Relaxed structures from a DFT study of an O vacancy near the interface of amorphous Al2O3 on SnO(001)

They can include metastable forms and reference structures, such as a clean host or a free molecule. Learned potentials proposed many of the starting structures, and made any amorphous part.

A reaction's end (Al50H2O122Sn48, charge +2), relaxed in r2SCAN+rVV10:
222
Lattice="10.7281 0 0 0 10.7281 0 0 0 28.4067" pbc="T T T"
Sn 7.13 1.929 1.682
Sn 1.8 1.979 1.716
Sn 4.56 4.55 1.68
Sn 9.977 4.723 1.652
Sn 7.156 7.343 1.658
Sn 9.727 10.096 1.66
Sn 1.839 7.388 1.843
Sn 4.325 9.915 1.868
O 8.591 3.364 2.729
O 5.699 0.525 2.839
O 0.345 0.718 2.848
O 3.241 5.944 2.815
O 5.926 5.892 2.824
O 8.608 6.048 2.81
O 0.36 8.779 2.819
O 3.228 3.265 2.945
O 0.536 3.401 2.928
O 5.729 8.566 2.902
O 8.415 8.733 2.884
O 3.007 0.591 2.991
O 8.367 0.701 2.991
O 5.907 3.206 2.967
O 0.573 6.095 2.958
O 3.033 8.602 3.191
Sn 7.278 4.63 3.945
Sn 9.815 2.051 3.986
Sn 1.893 4.654 4.032
Sn 9.822 7.401 3.983
Sn 7.08 10.004 4.025
Sn 4.485 1.909 4.054
Sn 4.527 7.197 4.057
Sn 1.626 10.062 4.08
Sn 1.815 1.912 6.527
Sn 7.167 1.877 6.525
Sn 4.583 4.499 6.51
Sn 9.947 4.641 6.503
Sn 1.818 7.288 6.53
Sn 7.181 7.276 6.533
Sn 9.744 9.999 6.546
Sn 4.393 9.867 6.55
O 5.751 0.473 7.621
O 8.612 3.286 7.639
O 3.237 5.872 7.609
O 3.058 0.5 7.724
O 0.378 0.623 7.674
O 3.235 3.192 7.726
O 0.549 3.298 7.734
O 5.916 5.851 7.69
O 8.596 5.97 7.681
O 5.742 8.53 7.744
O 0.379 8.671 7.666
O 8.417 0.618 7.826
O 5.924 3.161 7.792
O 0.559 5.988 7.75
O 8.424 8.655 7.786
O 3.069 8.536 7.868
Sn 4.503 1.818 8.838
Sn 9.857 1.957 8.807
Sn 1.903 4.598 8.8
Sn 7.279 4.567 8.798
Sn 4.5 7.152 8.81
Sn 9.86 7.303 8.829
Sn 1.702 9.955 8.825
Sn 7.061 9.95 8.86
Sn 1.74 1.654 11.244
Sn 10.04 4.498 11.241
Sn 4.607 4.635 11.216
Sn 1.89 7.297 11.329
Sn 9.665 9.944 11.313
Sn 7.129 7.102 11.364
Sn 4.418 9.741 11.51
Sn 7.133 1.82 11.679
O 0.299 0.558 12.331
O 0.837 3.208 12.427
O 3.305 5.865 12.356
O 8.689 5.893 12.397
O 0.352 8.609 12.403
O 8.832 3.222 12.484
O 6.081 5.457 12.46
O 0.62 5.935 12.481
O 5.732 8.316 12.623
O 8.426 8.523 12.591
O 5.671 0.29 12.706
O 8.39 0.467 12.732
O 2.966 0.562 12.707
O 3.027 8.534 12.851
O 4.093 3.265 13.03
H 6.529 2.727 13.29
Sn 9.891 7.231 13.42
Sn 1.898 4.589 13.613
Sn 9.975 1.86 13.721
H 4.495 3.839 13.703
Sn 7.525 4.512 13.758
Sn 7.127 9.747 13.825
Sn 1.588 9.904 13.797
Sn 4.394 7.151 13.873
Sn 4.389 1.359 14.081
O 10.528 4.601 15.594
Al 10.444 6.573 15.929
O 1.555 6.286 16.057
O 3.13 8.816 16.305
Al 1.389 4.568 16.587
O 0.152 8.24 16.644
O 2.618 3.469 16.914
O 8.967 6.079 16.895
Al 1.942 7.752 16.969
Al 9.543 4.398 17.078
O 0.565 1.651 17.24
O 8.9 0.058 17.258
O 8.64 2.978 17.505
Al 3.885 9.814 17.519
O 5.827 4.043 17.614
Al 9.881 9.31 17.627
Al 2.203 2.007 17.748
O 3.424 0.736 17.77
Al 9.707 1.534 17.845
O 8.32 8.546 17.921
O 5.654 9.414 17.925
O 0.289 4.72 18.041
Al 7.339 10.227 18.148
Al 6.974 2.974 18.333
O 4.316 6.754 18.422
Al 8.355 6.861 18.368
O 6.709 1.236 18.646
O 1.703 7.118 18.63
O 6.739 6.637 18.849
Al 5.526 7.913 18.935
Al 5.761 5.125 18.99
O 2.979 9.358 18.989
O 10.697 9.444 19.199
Al 0.492 5.929 19.378
O 9.579 1.271 19.559
O 2.209 1.951 19.603
O 9.447 6.191 19.568
Al 3.239 6.182 19.663
Al 2.997 0.284 19.791
O 7.101 4.078 19.758
Al 1.571 8.587 19.914
O 7.676 10.125 19.93
O 1.906 5.015 20.131
Al 6.424 0.788 20.43
O 4.582 5.177 20.381
Al 9.52 10.082 20.439
O 4.555 0.589 20.599
O 5.669 8.408 20.661
Al 2.091 3.311 20.757
O 0.533 7.287 20.761
Al 9.972 2.045 21.043
O 2.984 7.393 20.985
O 1.904 10.013 21.052
O 8.919 8.476 21.284
O 6.234 2.308 21.373
Al 9.388 6.689 21.353
O 0.57 3.069 21.547
Al 7.238 3.895 21.545
Al 7.206 9.012 21.514
O 3.56 3.181 21.741
O 10.049 0.417 21.797
O 8.839 3.166 21.801
Al 4.614 1.801 21.926
O 7.838 5.817 21.863
Al 4.449 7.937 21.883
Al 1.46 6.452 22.076
O 6.844 10.693 22.07
Al 4.328 4.851 22.189
O 10.562 5.598 22.326
O 4.963 6.5 22.697
Al 2.088 9.507 22.723
Al 10.093 3.916 22.912
O 2.611 5.3 22.856
O 3.846 9.228 22.934
O 6.001 4.331 22.972
Al 6.704 6.345 23.124
O 6.873 8.246 23.072
O 1.475 7.873 23.21
Al 10.481 0.592 23.516
O 4.371 1.089 23.517
Al 7.365 0.621 23.59
O 1.347 10.638 23.814
O 10.482 2.313 23.893
O 7.273 2.28 24.097
O 8.929 10.69 24.096
O 9.091 4.416 24.32
Al 4.653 9.986 24.328
Al 5.845 3.362 24.647
O 3.979 3.687 24.601
Al 2.636 4.838 24.595
O 7.118 6.631 24.83
O 6.395 10.407 24.802
Al 1.427 7.464 24.921
Al 6.913 8.444 24.884
Al 3.712 1.847 25.054
O 1.048 4.316 25.157
O 5.114 8.417 25.246
Al 8.364 2.997 25.408
O 2.87 6.449 25.38
Al 0.469 2.561 25.544
O 10.652 6.738 25.453
O 3.575 10.619 25.594
O 2.077 1.852 25.672
Al 10.065 5.042 25.678
Al 1.659 0.023 25.778
O 1.393 8.934 25.792
O 10.669 0.605 25.946
O 5.269 2.044 25.854
O 6.956 4.033 25.881
Al 9.071 10.61 25.886
O 8.453 8.87 26.014
Al 7.042 5.716 26.337
Al 4.299 7.208 26.28
Al 6.292 0.753 26.405
O 7.997 1.194 26.404
O 9.835 3.335 26.428
Al 9.576 7.563 26.666
O 8.749 5.986 26.852
O 5.526 6.233 26.993
Al 3.861 9.998 27.334
O 3.391 8.245 27.411
Al 1.577 8.708 27.572
O 5.486 10.534 27.584
O 2.12 10.421 27.678
O 10.666 8.157 27.895

A reaction's end (Al50H2O122Sn48, charge +2), relaxed in r2SCAN+rVV10:
222
Lattice="10.7281 0 0 0 10.7281 0 0 0 28.4067" pbc="T T T"
Sn 7.188 2.075 1.646
Sn 10.053 4.827 1.633
Sn 7.189 7.483 1.633
Sn 1.858 2.147 1.716
Sn 4.612 4.779 1.666
Sn 9.762 10.196 1.66
Sn 1.856 7.568 1.886
Sn 4.324 10.141 1.867
O 8.667 3.45 2.689
O 8.661 6.137 2.738
O 5.727 0.726 2.816
O 0.39 0.836 2.788
O 3.287 6.185 2.815
O 5.736 8.772 2.812
O 8.41 0.788 2.929
O 5.983 3.403 2.887
O 0.611 3.517 2.939
O 3.3 3.491 2.898
O 5.976 6.096 2.86
O 0.619 6.209 2.936
O 8.425 8.816 2.873
O 0.368 8.898 2.87
O 3.049 0.822 3.023
O 3.049 8.836 3.162
Sn 7.349 4.769 3.919
Sn 4.554 2.141 4.037
Sn 9.868 2.157 3.962
Sn 1.953 4.817 4.034
Sn 4.578 7.425 4.049
Sn 9.833 7.492 3.984
Sn 7.102 10.144 3.992
Sn 1.654 10.247 4.094
Sn 7.265 2.047 6.488
Sn 1.897 2.108 6.505
Sn 10.039 4.725 6.515
Sn 4.677 4.798 6.503
Sn 7.244 7.411 6.521
Sn 1.87 7.468 6.522
Sn 9.814 10.075 6.511
Sn 4.453 10.159 6.503
O 0.454 0.723 7.573
O 5.822 0.737 7.628
O 8.711 3.349 7.636
O 3.337 3.481 7.624
O 8.673 6.039 7.638
O 3.311 6.161 7.641
O 5.807 8.792 7.601
O 8.5 0.678 7.735
O 3.137 0.801 7.745
O 6.022 3.422 7.673
O 0.642 6.081 7.723
O 0.434 8.771 7.674
O 3.126 8.834 7.733
O 0.656 3.394 7.768
O 5.988 6.11 7.778
O 8.482 8.72 7.765
Sn 9.948 2.015 8.787
Sn 4.593 2.116 8.795
Sn 7.362 4.713 8.8
Sn 2.007 4.776 8.799
Sn 9.924 7.393 8.824
Sn 4.56 7.486 8.791
Sn 7.13 10.098 8.797
Sn 1.771 10.158 8.806
Sn 10.2 4.447 11.232
Sn 4.596 4.948 11.218
Sn 7.445 1.914 11.264
Sn 7.218 7.344 11.275
Sn 1.902 7.524 11.35
Sn 4.435 10.049 11.3
Sn 9.958 10.034 11.369
Sn 2.36 1.84 11.944
H 6.358 3.434 12.213
O 8.714 5.81 12.269
O 5.818 8.788 12.339
O 8.879 3.136 12.385
O 3.516 3.629 12.399
O 0.701 5.887 12.407
O 8.439 0.454 12.522
O 5.728 0.738 12.5
O 6.009 6.052 12.543
O 3.332 6.317 12.466
O 0.356 8.515 12.456
O 0.509 0.497 12.585
O 0.827 3.196 12.577
O 8.425 8.451 12.686
O 3.107 9.085 12.703
H 5.202 1.388 12.991
Sn 9.897 7.125 13.365
Sn 7.372 4.571 13.478
Sn 2.135 4.708 13.535
Sn 10.075 1.952 13.732
Sn 4.619 7.511 13.715
Sn 7.175 9.942 13.682
O 2.784 1.242 13.986
Sn 1.702 10.078 14.089
Sn 4.02 2.187 15.489
O 10.427 4.433 15.555
Al 10.334 6.443 15.864
O 1.434 6.16 16.088
Al 1.311 4.415 16.395
O 3.058 8.647 16.392
O 2.476 3.154 16.713
O 0.03 8.106 16.659
O 8.912 5.919 16.902
Al 1.808 7.635 16.942
O 3.418 0.731 17.037
Al 9.506 4.247 17.063
O 0.43 1.408 17.308
O 8.772 10.647 17.282
O 8.546 2.866 17.541
Al 3.799 9.768 17.46
Al 9.777 9.182 17.632
Al 2.059 1.719 17.708
O 5.605 3.821 17.719
Al 9.555 1.39 17.874
O 8.224 8.403 17.95
O 0.308 4.532 17.982
O 5.544 9.322 17.953
Al 7.239 10.091 18.158
Al 6.881 2.841 18.373
O 4.267 6.633 18.45
Al 8.306 6.708 18.36
O 1.65 7.069 18.644
O 6.608 1.104 18.675
O 6.682 6.483 18.833
Al 5.492 7.786 18.922
O 2.8 9.567 18.931
Al 5.676 4.999 19.028
O 10.604 9.326 19.215
Al 0.469 5.778 19.317
O 2.291 1.743 19.517
O 9.425 6.038 19.546
O 9.448 1.129 19.591
Al 3.198 6.095 19.697
O 7.045 3.973 19.762
Al 1.456 8.487 19.9
O 7.592 9.986 19.939
Al 2.88 0.122 20.133
O 1.895 4.877 20.059
O 4.528 5.079 20.424
Al 6.384 0.651 20.465
Al 9.433 9.964 20.455
O 4.502 0.454 20.698
Al 2.084 3.176 20.679
O 5.617 8.275 20.66
O 0.487 7.14 20.773
O 2.944 7.327 20.98
Al 9.91 1.911 21.052
O 1.803 9.829 21.154
Al 9.352 6.549 21.333
O 8.862 8.336 21.278
O 6.213 2.189 21.375
O 0.559 2.899 21.425
Al 7.152 8.877 21.522
Al 7.204 3.788 21.553
O 3.518 3.048 21.712
O 10.009 0.285 21.81
O 8.807 3.053 21.812
O 7.792 5.691 21.864
Al 4.413 7.815 21.909
Al 4.612 1.715 21.984
Al 1.384 6.319 22.114
O 6.82 10.568 22.088
Al 4.276 4.73 22.216
O 10.511 5.444 22.325
O 4.912 6.375 22.725
Al 2.031 9.319 22.824
Al 10.035 3.792 22.944
O 2.56 5.173 22.858
O 5.952 4.199 22.972
O 3.798 9.105 22.963
Al 6.661 6.224 23.136
O 6.812 8.119 23.076
O 1.413 7.706 23.267
Al 10.453 0.472 23.537
O 4.341 0.98 23.546
Al 7.329 0.499 23.612
O 1.312 10.508 23.845
O 10.5 2.207 23.854
O 7.227 2.162 24.108
O 8.895 10.579 24.106
O 9.037 4.282 24.343
Al 4.612 9.859 24.369
O 3.938 3.566 24.594
Al 2.593 4.719 24.614
Al 5.8 3.243 24.667
O 7.088 6.507 24.834
O 6.357 10.285 24.809
Al 6.87 8.319 24.899
Al 1.378 7.324 24.993
Al 3.673 1.718 25.088
O 1 4.204 25.161
O 5.073 8.288 25.244
O 2.832 6.321 25.412
Al 0.434 2.446 25.544
Al 8.304 2.863 25.452
O 10.592 6.609 25.479
O 3.544 10.515 25.627
O 2.038 1.741 25.689
Al 10.007 4.917 25.707
O 1.371 8.811 25.827
Al 1.625 10.633 25.827
O 10.627 0.499 25.924
O 5.232 1.932 25.878
O 6.906 3.915 25.898
Al 9.036 10.486 25.9
O 8.405 8.75 26.012
Al 4.256 7.11 26.313
Al 6.259 0.635 26.416
O 7.963 1.084 26.397
O 9.796 3.202 26.432
Al 6.995 5.599 26.351
Al 9.516 7.442 26.694
O 8.697 5.857 26.867
O 5.486 6.124 26.993
O 3.368 8.156 27.441
Al 3.823 9.911 27.408
Al 1.533 8.604 27.639
O 5.485 10.38 27.567
O 2.065 10.329 27.684
O 10.605 8.059 27.892

A reaction's end (Al50H2O122Sn48, charge +2), relaxed in r2SCAN+rVV10:
222
Lattice="10.7281 0 0 0 10.7281 0 0 0 28.4067" pbc="T T T"
Sn 1.683 2.013 1.72
Sn 7.014 1.976 1.681
Sn 4.473 4.636 1.683
Sn 9.892 4.715 1.652
Sn 7.121 7.387 1.658
Sn 9.673 10.092 1.668
Sn 1.807 7.429 1.857
Sn 4.266 9.994 1.879
O 8.469 3.366 2.732
O 5.875 5.974 2.823
O 8.56 6.05 2.806
O 0.334 8.778 2.84
O 5.603 0.608 2.887
O 0.248 0.717 2.865
O 8.275 0.7 2.924
O 3.104 3.333 2.903
O 3.196 6.017 2.868
O 0.528 6.095 2.91
O 5.702 8.649 2.879
O 8.39 8.736 2.915
O 2.912 0.659 2.981
O 5.784 3.289 2.958
O 0.413 3.401 2.964
O 3.011 8.68 3.185
Sn 7.195 4.674 3.946
Sn 9.698 2.049 3.988
Sn 1.802 4.687 4.037
Sn 9.783 7.394 3.988
Sn 7.024 10.042 4.027
Sn 4.367 1.995 4.055
Sn 4.496 7.28 4.068
Sn 1.569 10.1 4.092
Sn 7.04 1.941 6.496
Sn 1.676 1.953 6.544
Sn 4.481 4.607 6.522
Sn 9.862 4.629 6.513
Sn 7.141 7.322 6.534
Sn 4.327 9.962 6.545
Sn 1.773 7.323 6.558
Sn 9.702 9.977 6.555
O 8.472 3.279 7.62
O 0.269 0.614 7.711
O 2.956 0.59 7.704
O 5.651 0.574 7.665
O 8.315 0.609 7.715
O 3.088 3.281 7.68
O 0.504 5.97 7.732
O 3.175 5.956 7.691
O 5.859 5.958 7.696
O 8.546 5.973 7.66
O 0.353 8.649 7.71
O 5.729 8.642 7.711
O 0.405 3.288 7.809
O 5.784 3.263 7.761
O 3.054 8.633 7.831
O 8.398 8.656 7.824
Sn 4.371 1.919 8.825
Sn 9.701 1.942 8.808
Sn 1.811 4.625 8.826
Sn 7.18 4.614 8.797
Sn 4.467 7.273 8.834
Sn 9.81 7.282 8.844
Sn 7.01 10.009 8.825
Sn 1.659 9.998 8.855
Sn 4.455 4.68 11.205
Sn 9.909 4.482 11.275
Sn 1.87 7.356 11.338
Sn 9.739 9.904 11.297
Sn 7.097 1.691 11.36
Sn 1.734 1.793 11.377
Sn 7.066 7.17 11.387
Sn 4.325 9.928 11.6
O 0.257 0.537 12.417
O 3.395 3.231 12.413
O 0.574 5.913 12.374
O 3.259 6 12.382
O 8.312 0.393 12.48
O 8.365 3.13 12.488
O 0.478 3.197 12.531
O 5.99 5.528 12.463
O 8.634 5.821 12.504
O 0.369 8.589 12.451
O 5.724 8.509 12.61
O 8.438 8.46 12.609
O 5.635 0.61 12.707
O 2.894 0.601 12.846
O 3.013 8.633 12.873
Sn 9.904 7.195 13.425
Sn 1.932 4.545 13.535
Sn 9.787 1.853 13.689
Sn 7.381 4.602 13.75
Sn 7.104 9.832 13.761
Sn 4.243 1.861 13.92
Sn 4.354 7.252 13.895
Sn 1.545 9.949 13.889
O 10.489 4.534 15.588
H 7.075 1.574 15.795
H 6.391 1.848 15.936
Al 10.434 6.504 15.913
O 1.537 6.217 16.035
O 3.172 8.675 16.273
Al 1.373 4.496 16.529
O 0.15 8.174 16.634
O 2.625 3.433 16.85
O 8.955 6.024 16.89
Al 1.944 7.677 16.926
O 3.525 0.727 17.025
Al 9.545 4.351 17.089
O 8.914 0.011 17.247
O 0.609 1.566 17.201
Al 3.887 9.825 17.385
Al 2.313 1.87 17.539
O 8.683 2.917 17.541
O 5.875 3.989 17.637
Al 9.89 9.258 17.606
Al 9.76 1.471 17.825
O 8.326 8.502 17.911
O 5.66 9.398 17.905
O 0.308 4.682 18.018
Al 7.348 10.19 18.135
Al 7.018 2.91 18.349
O 4.318 6.785 18.396
Al 8.375 6.819 18.362
O 1.725 7.116 18.614
O 6.727 1.185 18.679
O 6.759 6.595 18.851
Al 5.559 7.893 18.9
O 2.913 9.541 18.887
Al 5.832 5.064 19.008
O 10.707 9.38 19.187
Al 0.531 5.882 19.348
O 2.393 1.819 19.445
O 9.618 1.181 19.539
O 9.481 6.149 19.551
Al 3.284 6.158 19.629
O 7.154 4.022 19.776
Al 1.57 8.554 19.863
O 7.701 10.062 19.922
Al 2.977 0.195 20.003
O 1.97 4.963 20.061
Al 6.462 0.72 20.444
O 4.622 5.15 20.352
Al 9.537 10.028 20.422
Al 2.174 3.225 20.599
O 5.7 8.373 20.641
O 4.585 0.517 20.651
O 0.575 7.225 20.751
O 3.026 7.373 20.948
Al 10.023 1.974 21.008
O 1.914 9.916 21.095
Al 9.431 6.628 21.336
O 8.953 8.413 21.275
O 6.289 2.246 21.381
O 0.661 2.967 21.404
Al 7.241 8.951 21.501
Al 7.297 3.832 21.557
O 3.602 3.125 21.666
O 10.092 0.352 21.781
O 8.906 3.097 21.788
Al 4.669 1.77 21.941
O 7.888 5.75 21.868
Al 4.491 7.886 21.864
Al 1.5 6.382 22.06
O 6.89 10.629 22.071
Al 4.362 4.8 22.151
O 10.613 5.513 22.295
O 5.004 6.444 22.668
O 2.663 5.244 22.837
Al 2.116 9.402 22.764
Al 10.143 3.85 22.899
O 3.88 9.164 22.935
O 6.028 4.27 22.957
Al 6.739 6.29 23.112
O 6.903 8.186 23.06
O 1.507 7.779 23.218
Al 10.53 0.538 23.497
O 4.409 1.042 23.518
Al 7.403 0.568 23.586
O 10.593 2.267 23.835
O 1.384 10.566 23.815
O 7.309 2.229 24.09
O 8.973 10.657 24.086
O 9.132 4.341 24.304
Al 4.69 9.926 24.33
Al 5.877 3.307 24.641
O 4.014 3.622 24.589
Al 2.681 4.782 24.578
O 7.152 6.572 24.818
O 6.434 10.351 24.794
Al 1.464 7.389 24.935
Al 6.947 8.386 24.873
Al 3.751 1.786 25.059
O 1.089 4.267 25.141
O 5.151 8.358 25.239
Al 8.388 2.937 25.415
O 2.914 6.385 25.381
O 10.68 6.675 25.443
Al 0.517 2.508 25.52
O 3.615 10.564 25.595
O 2.118 1.795 25.672
Al 10.098 4.98 25.663
O 1.438 8.869 25.788
Al 1.696 10.693 25.782
O 10.705 0.559 25.922
O 5.309 1.988 25.855
O 6.987 3.98 25.874
Al 9.11 10.558 25.874
O 8.489 8.816 25.991
Al 7.074 5.663 26.329
Al 4.335 7.159 26.286
Al 6.328 0.693 26.404
O 8.033 1.141 26.396
O 9.876 3.27 26.405
Al 9.604 7.505 26.653
O 8.781 5.926 26.838
O 5.565 6.183 26.991
Al 3.893 9.95 27.348
O 3.429 8.195 27.419
Al 1.607 8.655 27.58
O 5.53 10.463 27.575
O 2.144 10.373 27.662
O 10.69 8.107 27.875

A reaction's end (Al50H2O122Sn48, charge +2), relaxed in r2SCAN+rVV10:
222
Lattice="10.7281 0 0 0 10.7281 0 0 0 28.4067" pbc="T T T"
Sn 7.138 2 1.628
Sn 4.574 4.672 1.639
Sn 10.007 4.734 1.596
Sn 7.143 7.419 1.608
Sn 9.715 10.105 1.61
Sn 1.817 2.039 1.673
Sn 1.835 7.451 1.834
Sn 4.304 10.036 1.854
O 8.623 3.385 2.692
O 8.618 6.069 2.697
O 5.692 0.644 2.804
O 0.347 0.732 2.753
O 5.934 6.013 2.817
O 3.253 6.057 2.8
O 5.706 8.686 2.843
O 0.333 8.796 2.811
O 8.366 0.722 2.908
O 5.936 3.322 2.896
O 0.565 3.41 2.909
O 3.256 3.376 2.878
O 0.582 6.107 2.901
O 8.392 8.751 2.864
O 3.003 0.707 2.997
O 3.012 8.713 3.153
Sn 9.83 2.061 3.927
Sn 7.307 4.703 3.888
Sn 9.803 7.404 3.934
Sn 4.503 2.037 4.014
Sn 1.907 4.708 3.998
Sn 4.531 7.313 4.029
Sn 1.605 10.134 4.045
Sn 7.073 10.074 3.977
Sn 7.205 1.981 6.424
Sn 4.376 10.024 6.449
Sn 9.756 9.965 6.447
Sn 1.835 1.988 6.469
Sn 9.98 4.62 6.453
Sn 4.602 4.666 6.472
Sn 1.795 7.332 6.478
Sn 7.177 7.322 6.454
O 0.398 0.603 7.515
O 5.763 0.633 7.523
O 8.604 5.966 7.532
O 3.276 3.338 7.649
O 8.655 3.274 7.616
O 3.234 6.011 7.605
O 0.347 8.642 7.637
O 5.72 8.702 7.609
O 8.432 0.596 7.652
O 3.084 0.655 7.7
O 0.594 3.274 7.749
O 5.964 3.315 7.675
O 0.563 5.958 7.682
O 5.921 6.015 7.696
O 8.392 8.635 7.743
O 3.046 8.685 7.717
Sn 9.884 1.904 8.734
Sn 4.541 1.968 8.733
Sn 7.313 4.648 8.749
Sn 1.696 10.023 8.747
Sn 7.057 10.022 8.699
Sn 1.926 4.655 8.778
Sn 4.485 7.344 8.752
Sn 9.839 7.272 8.775
Sn 7.061 1.587 11.016
Sn 4.656 4.769 11.166
Sn 1.775 7.319 11.234
Sn 9.852 10.023 11.168
Sn 7.072 7.347 11.253
Sn 4.277 10.03 11.341
Sn 1.857 1.802 11.385
Sn 10.167 4.312 11.574
O 0.525 0.421 12.198
O 3.285 6.044 12.22
O 8.335 0.404 12.275
O 5.679 0.728 12.348
H 6.725 3.31 12.295
O 0.242 8.527 12.389
O 5.693 8.736 12.359
O 8.703 5.608 12.486
O 0.629 5.883 12.481
O 5.95 5.957 12.456
O 2.972 8.681 12.544
O 3.89 3.449 12.633
O 8.282 8.314 12.7
O 3.072 0.679 12.777
H 8.829 2.105 12.882
O 1.061 3.186 12.852
O 9.132 2.971 13.242
Sn 9.835 7.119 13.379
Sn 2.389 4.685 13.646
Sn 4.465 7.384 13.62
Sn 7.136 9.954 13.584
Sn 7.232 4.577 13.665
Sn 1.575 9.942 13.681
Sn 4.542 1.826 13.811
Sn 10.7 2.213 14.528
O 10.583 4.057 15.625
Al 10.353 6.867 15.937
O 1.327 6.267 16.091
O 3.152 8.735 16.378
Al 1.374 4.529 16.586
O 0.187 8.391 16.671
O 2.578 3.397 16.903
O 9.053 6.033 16.854
Al 1.921 7.72 16.983
Al 9.582 4.336 17.092
O 8.872 0.074 17.333
O 0.539 1.577 17.35
O 8.629 2.969 17.582
Al 3.884 9.763 17.561
O 5.798 4.014 17.676
Al 9.893 9.372 17.703
O 3.407 0.683 17.825
Al 2.197 1.963 17.805
O 8.367 8.51 17.896
Al 9.674 1.529 17.963
O 5.663 9.377 17.964
O 0.303 4.682 18.051
Al 7.323 10.208 18.186
Al 6.95 2.956 18.392
Al 8.385 6.826 18.355
O 4.354 6.672 18.489
O 1.707 7.091 18.642
O 6.705 1.212 18.703
O 6.771 6.615 18.845
Al 5.752 5.119 19.031
Al 5.54 7.876 18.969
O 3.02 9.308 19.058
O 10.704 9.439 19.269
Al 0.508 5.893 19.389
O 9.46 6.161 19.569
O 9.547 1.241 19.66
O 2.224 1.922 19.653
Al 3.255 6.134 19.724
Al 3.015 0.246 19.834
O 7.094 4.065 19.807
Al 1.589 8.554 19.956
O 7.678 10.067 19.956
O 1.914 4.972 20.147
Al 6.435 0.757 20.478
O 4.594 5.143 20.451
Al 9.523 10.053 20.515
O 4.568 0.556 20.647
O 5.677 8.355 20.699
Al 2.098 3.28 20.807
O 0.542 7.246 20.78
O 2.985 7.355 21.029
Al 9.977 2.01 21.135
O 1.914 9.983 21.093
O 8.929 8.441 21.329
O 6.244 2.278 21.422
Al 9.392 6.655 21.371
Al 7.21 8.97 21.547
O 0.577 3.047 21.597
Al 7.241 3.87 21.587
O 3.564 3.149 21.793
O 10.069 0.379 21.872
O 8.842 3.146 21.859
O 7.841 5.795 21.892
Al 4.455 7.899 21.929
Al 4.622 1.772 21.969
Al 1.459 6.429 22.116
O 6.876 10.66 22.1
Al 4.334 4.816 22.249
O 10.561 5.575 22.358
O 4.963 6.468 22.757
Al 2.097 9.482 22.763
O 2.606 5.271 22.894
Al 10.098 3.9 22.961
O 6.016 4.306 23.019
O 3.854 9.198 22.971
O 6.871 8.216 23.107
Al 6.711 6.315 23.163
O 1.474 7.849 23.244
Al 7.376 0.592 23.627
Al 10.494 0.557 23.598
O 4.38 1.058 23.557
O 10.484 2.289 23.936
O 1.372 10.615 23.859
O 7.282 2.25 24.14
O 8.93 10.653 24.142
O 9.097 4.394 24.368
Al 4.658 9.957 24.368
O 3.987 3.663 24.631
Al 2.641 4.814 24.635
Al 5.856 3.336 24.689
O 6.401 10.381 24.833
O 7.134 6.605 24.865
Al 6.918 8.417 24.919
Al 1.43 7.437 24.957
Al 3.719 1.818 25.092
O 1.054 4.292 25.197
O 5.122 8.388 25.274
O 2.874 6.425 25.416
Al 8.374 2.966 25.45
O 10.654 6.711 25.487
Al 0.48 2.54 25.583
O 3.588 10.598 25.638
O 2.085 1.828 25.712
Al 10.07 5.016 25.726
O 1.406 8.904 25.828
Al 1.674 10.721 25.82
O 5.275 2.021 25.894
O 6.967 4.004 25.924
Al 9.072 10.576 25.931
O 10.674 0.571 25.955
O 8.45 8.84 26.05
Al 4.305 7.188 26.314
Al 6.302 0.728 26.435
O 8.008 1.168 26.442
Al 7.049 5.689 26.37
O 9.845 3.306 26.471
Al 9.574 7.536 26.697
O 8.755 5.957 26.893
O 5.531 6.206 27.019
O 3.408 8.228 27.446
Al 3.869 9.982 27.386
Al 1.584 8.678 27.613
O 5.511 10.494 27.606
O 2.116 10.399 27.703
O 10.661 8.14 27.918
